Simulation summary

crystal  space group  case  method  remark  energy of substitution [eV]
W3Ru  Pm-3n  Zr substituting for W, 1 in 24  HSE06 hybrid DFT  -  -0.23
antiperovskite Ca3SnO  #221  Cl_O, 1 in every 7 substituted  DFT (PBEsol)  -  3.80
Pd3Cu4  #148  Ag_Cu (next to 8 Cu), 1 in every 16 substituted  DFT (PBEsol)  -  0.08
CaPd6Bi  #123  Ti_Ca, 1 in every 4 substituted  DFT (PBEsol)  doubtful  -0.77
Pt2In3  #164  Pd_Pt, 1 in every 18 substituted  PET-MAD-S 1.6 (machine-learned potential)  -  0.04
In5NAs4  I-4  Cd substituting for In (next to 4 As), 1 in 20  HSE06 hybrid DFT  -  1.24
FrMnBr3  #194  S_Br, 1 in every 18 substituted  r2SCAN meta-GGA  not the ground state  1.87
Pt7Cu  Fm-3m  Sb substituting for Pt (next to 2 Cu and 10 Pt), 1 in 28  r2SCAN meta-GGA  doubtful  -0.52
BaSr2Cu  #160  Sc_Sr (site 1 of 2), 1 in every 14 substituted  r²SCAN+SOC  doubtful: it includes the strain energy of another functional's geometry  0.71
TiFe3C  Pm-3m  W substituting for Ti, 1 in 8  r²SCAN+rVV10  -  1.75
Co3CdN  #221  O_N, 1 in every 7 substituted  r2SCAN meta-GGA  doubtful: the cells may differ in a second way, such as a distortion that only some of them made, so their differences needn't come from the stated change  -0.58
CsVCl6  #216  Sn_V, 1 in every 4 substituted  SCAN  doubtful: it includes the strain energy of another functional's geometry  2.08
Ba2LaNbO6  C2/m  Sc substituting for Ba, 1 in 6  r2SCAN meta-GGA  -  1.45
NiAs-type ScTe  #194  Pb_Sc, 1 in every 24 substituted  DFT (PBEsol)  -  2.79
beta-MoGe2  -  Au_Mo, 1 in every 16 substituted  SOGGA  doubtful: it includes the strain energy of another functional's geometry  2.49
AlB2-type NbB2  #191  Fe_Nb, 1 in every 8 substituted  SevenNet-l3i5 (machine-learned potential)  -  2.03